Calculated properties

Q: What does PET-MAD-S 1.6 (machine-learned potential) give for PbSn2Se3 (P-3m1)?
A: The energy of formation is -0.51 eV/atom.

Q: What does SCAN give for SrEuTi2O6 (Fm-3m)?
A: The energy of formation is -3.53 eV/atom.